First-principles data

HSE06 (partly with r²SCAN force constants) + T-matrix and Boltzmann transport predicts that Pt on Si's site in 4H-SiC [P63mc] (4H polytype, hexagonal (h) Si site, charge -1, 3 unpaired electrons, no free-carrier scattering, 1e20 defects/cm³, averaged over directions) (remark: the same calculation in r2SCAN missed its lab check on dopants that give free carriers; leaves out scattering by the defect's spin or reorientation; from a small supercell, whose images affect the defect strongly) has a lattice thermal conductivity at room temperature with defect scattering from the mass difference only of 143 W/m·K.